Calculated properties

## RbOsF8 in P4/nmm
DFT-r2SCAN results
average spin moment per Os atom including induced moments: 1 μ_B

## MnScInS3 in Cmcm
DFT-r2SCAN results
average spin moment per Mn atom including induced moments: 4.86 μ_B

## MgNi3F8 in R-3m
r2SCAN+U+rVV10 results
average spin moment per Ni atom including induced moments: 2 μ_B

## RbCoAsO4 in R-3
r2SCAN+U results
average spin moment per Co atom including induced moments: 3 μ_B